| Formula | Theory | Reactant N-Br distance to the leaving group [Å] | Total WMBO to the leaving ligand | Relaxed bond stiffness (inverse compliance) of the bond being cleaved [N/m] | Q_Bader(L), L = leaving ligand, reactant geometry [e] | Electronic dissociation energy to unrelaxed fragments [kJ/mol] |
|---|---|---|---|---|---|---|
| gas-phase reaction NBr → N + Br | PBE0-D3(BJ) | 1.768 | 1.50 | 369 | 0.28 | 247 |